DFT results

[PET-OMat-S (machine-learned potential)] Cu₆MoTi [P4/mmm]: elastic constant C11 = 258.0 GPa, elastic constant C12 = 31.19 GPa, elastic constant C13 = 116.7 GPa, elastic constant C33 = 232.9 GPa, elastic constant C44 = 69.49 GPa
[GGA-PBEsol] V₂Ti₄C₃ [P31m] (remark: doubtful: the cell is unstable against strain in DFT): elastic constant C11 = 376.9 GPa, elastic constant C12 = 71.08 GPa, elastic constant C13 = 65.58 GPa, elastic constant C33 = 311.7 GPa, elastic constant C44 = -41.13 GPa
[SevenNet-0 (machine-learned potential)] FeInPbF₆ [P3m1] (remark: doubtful: the cell is unstable against strain in DFT): elastic constant C11 = 51.08 GPa, elastic constant C12 = 21.11 GPa, elastic constant C13 = 10.04 GPa, elastic constant C33 = 20.32 GPa, elastic constant C44 = -6.29 GPa
[HSE] TiRh2In [P4/mmm] (remark: doubtful: the cell is unstable against strain in DFT): elastic constant C11 = 207.7 GPa, elastic constant C12 = 234.6 GPa, elastic constant C13 = 144.5 GPa, elastic constant C33 = 267.1 GPa, elastic constant C44 = 75.09 GPa
[PET-OMat-S (machine-learned potential)] MoNb₇ [P4/mmm]: elastic constant C11 = 194.2 GPa, elastic constant C12 = 195.8 GPa, elastic constant C13 = 149.3 GPa, elastic constant C33 = 237.0 GPa, elastic constant C44 = -0.59 GPa
[GGA-PBEsol] AlAuRuMn [F-43m] (remark: doubtful: the cell is unstable against strain in DFT): elastic constant C11 = 158.4 GPa, elastic constant C12 = 201.4 GPa, elastic constant C44 = 106.1 GPa
[DFT-LDA] AlIn₂NSb₂ [I-4m2] (remark: doubtful: the cell is unstable against strain in DFT): elastic constant C11 = 68.94 GPa, elastic constant C12 = 75.89 GPa, elastic constant C13 = 56.18 GPa, elastic constant C33 = 78.91 GPa, elastic constant C44 = 26.22 GPa
[SevenNet-0 (machine-learned potential)] NiRu₂Mo₃ [P-6m2]: elastic constant C11 = 244.5 GPa, elastic constant C12 = 281.8 GPa, elastic constant C13 = 205.6 GPa, elastic constant C33 = 355.3 GPa, elastic constant C44 = 33.42 GPa